First-principles data

gaseous GaMe2(AsH3), name: (arsine)dimethylgallium by binary-encounter-Bethe (BEB) theory on G0W0 levels//ωB97X-D3(BJ) (remark: not checked against measurements) => electron-impact ionization rate constant (Maxwellian EEDF, Te = 2 eV) 1.3e-15 m³/s, electron-impact ionization rate constant (Maxwellian EEDF, Te = 3 eV) 6.5e-15 m³/s, electron-impact ionization rate constant (Maxwellian EEDF, Te = 5 eV) 3.1e-14 m³/s, electron-impact ionization rate constant (Maxwellian EEDF, Te = 10 eV) 1.3e-13 m³/s
TiN(100) slab, initially bare, with I surface coverage of 1.4 atoms per square nanometre, reaction HI(g) → I(surface) + 1/2 H2(g), surface unit cell of 0.71 nm² by r2SCAN+rVV10 (remark: not checked against measurements) => average reaction energy from zero to this coverage -2.07 eV
β-Si3N4(0001) surface with 6.0 F and 6.0 NH per nm², C atom (bonded to 3 H and Al; one of 2 alike) of intact adsorbed AlMe2Cl, at a coverage of 0.67/nm² by HSE06 ΔSCF on r2SCAN+rVV10 geometries (remark: its lab check passed, but had no case like this) => EB(C 1s) (adsorbate-free surface E_vac = 0, calibrated to one experimental line) 288.52 eV
wurtzite gallium nitride, Zn substitutional on Ga next to a Zn substitutional on Ga (ZnGa–ZnGa), charge 0, spin 1, about Cs symmetry, nucleus: Ga with 4 N at 1.93 to 1.95 Å, 1.93 Å from the atom with the most spin by DD-PBE0 on HSE06 geometries (remark: probably depends on the cell's size; the isotropic part lacks core polarization) => ⁶⁹Ga isotropic hyperfine coupling -50.5 MHz, b(⁶⁹Ga) (axial hf term, A∥ = a + 2b) -0.54 MHz
LaCl3(10-10) surface, reaction La(dmpe)* + 3 Cl* → La vacancy + LaCl3(dmpe)(g) (dmpe = 1,2-bis(dimethylphosphino)ethane) at a top La atom (originally bonded to 8 Cl), surface unit cell of 1.96 nm² by rev-vdW-DF2//r2SCAN+rVV10 (remark: not checked against measurements) => ΔE_des of the etch product 4.65 eV
amorphous indium gallium zinc oxide with an atomic ratio of In:Ga:Zn = 2:1:3, O atom (neighbours Ga at 1.84 Å (which has 4 O), Zn at 1.87 Å (4 O), In at 2.19 Å (6 O); 2.65 Å from the defect) at an O vacancy (charge +2; the missing O was bonded to 2 In and 1 Zn; nearest metals In at 2.3 Å, In at 2.5 Å, Zn at 2.8 Å, Ga at 2.9 Å and Ga at 3.0 Å) by DFT-r2SCAN (remark: not checked against measurements; a learned potential made the glass; without the cell's charged background, about 0.2 eV higher per unit of positive charge; with the core hole its sign may differ) => O 1s BE shift (initial state only) vs. mean O BE of the defect-free film 0.20 eV, initial-state oxygen 1s core-electron binding energy minus that of the same atom without the defect -0.64 eV
bixbyite In2O3 (space group Ia-3), Os on In's site, charge +3, spin 1, on the In site with 6 O at a mean 2.19 Å, about C2 symmetry, nucleus: In with 6 O at 2.08 to 2.43 Å, 3.43 Å from the atom with the most spin, mean of 2 alike by PBEsol on HSE06 geometries (remark: the isotropic part lacks core polarization) => ¹¹⁵In isotropic hyperfine constant 38.5 MHz, b(¹¹⁵In) (A∥ = a + 2b) 1.60 MHz
Sn on Zn's site with added H near the interface of amorphous Al2O3 on ZnO(11-20), 2.3 Å into the ZnO from interface 1 by DFT-HSE06 (remark: one site in one model; a metastable level; this method missed its lab check) => (+2/+1) charge transition level above the VBM of ZnO 1.72 eV
amorphous SiO2 with a free OH surface concentration of 1.4 × 10¹⁴ cm⁻², one impact of a neutral 5 eV F atom, 0 K slab, normal-incidence trajectory whose line lies 0.34 Å from O 0.6 Å under the top and 1.46 Å from Si 1.2 Å under the top, taken at the projectile's force maximum by PBEsol on r2SCAN geometries (remark: not checked against measurements; one trajectory, not a mean; a learned potential made the glass) => potential energy V (zero for the slab at rest with the projectile far away) 1.60 eV
otherwise H-covered Ge(001)-2×1, band of the antisymmetric B-H stretch of BH2 bonded to two Ge (one mode per cell) at the reacting site after the step B2H6(g) → BH3* + BH3(g) (at the two atoms of one dimer (bare Ge and bare Ge)), 2.6 nm² cell by DFT-PBEsol (remark: not checked against measurements; the product may have lower forms) => infrared intensity I⊥ (per cell, field perpendicular to the surface plane) 0.0 km/mol
non-crystalline Ga-Zn oxide of metal composition Ga:Zn = 1:2, O atom (bonded to 1 Ga and 3 Zn at 1.89 to 2.09 Å) (the 3rd highest in coupling of 3 such), defect-free quenched configuration #5 by LAK on r2SCAN geometries (remark: such values missed their lab check; a learned potential made the glass) => ¹⁷O C_Q -0.98 MHz
lanthanum-doped Hf0.5Zr0.5O2 in the polar Pca2_1 phase, La on 12.5% of cation sites with compensating V_O on 3.12% of O sites, (001) epitaxial film, biaxial strain of 0%, alloy modelled by one Hf14Zr14La4O62 SQS, spatially uniform switching by oxygen transit through the metal planes, via Pbcm by r2SCAN+rVV10 (remark: not checked against measurements; includes an atom's hop to another site) => polarization switching barrier 177.9 meV per formula unit, energy of the switched state relative to the initial state, with the dopant sites unchanged 57.0 meV per formula unit, Psp (half the switching charge along c) 73.5 μC cm⁻²
β-Ga2O3 (space group C2/m), Ca on Ga's site, charge 0, spin 1/2, on the Ga site with 6 O at a mean 2.00 Å, about C1 symmetry by DFT-HSE06 => total spin population on the Ca atoms 0.00 electrons, total spin population on the Ga atoms -0.01 electrons, total spin population on the O atoms 1.02 electrons
Ru(0001), with a quarter layer of O in hcp hollows (2×2), band of the skeletal bend at N bonded to two C and two Ru (the higher in wavenumber of 2 such; one mode per cell) at the reacting site after the step SiMe3(NMe2) → SiMe3* + NMe2*, 1.0 nm² supercell by rev-vdW-DF2 (remark: not checked against measurements; the product may have lower forms) => infrared intensity I⊥ (per cell, field perpendicular to the surface plane) 0.0 km/mol
Si(111), with one H on each top Si atom, etch step (*Si)GeH2Cl + H(g) → *Si• + GeH3Cl(g) (H• breaking the last Ge-Si back bond, from the Ge side), 1.15 nm² cell by r2SCAN+rVV10 => outward dipole difference per cell, μ_final − μ_initial, between the surfaces after and before the step, with any gaseous product desorbed 0.18 e Å
deposition of solid Pt by PtF6(g) + 2 NH3(g) → Pt(s) + N2(g) + 6 HF(g) by r2SCAN+rVV10//rev-vdW-DF2 (remark: this method missed its lab check, putting depositions too far uphill) => reaction energy from total electronic energies -6.79 eV, Gibbs free energy change at 200 °C for gaseous reactants and products each at 1 bar -9.62 eV, Gibbs free energy change at 300 °C for gaseous reactants and products each at 1 bar -10.16 eV, Gibbs free energy change at 400 °C for gaseous reactants and products each at 1 bar -10.71 eV